DFT results

tetragonal Mn3Ag2 in I4/mmm by DFT-r2SCAN -> formation energy per atom 0.12 eV/atom
BaZrN2 in R-3m by DFT-r2SCAN -> mean atomic volume 15.9 Å3/atom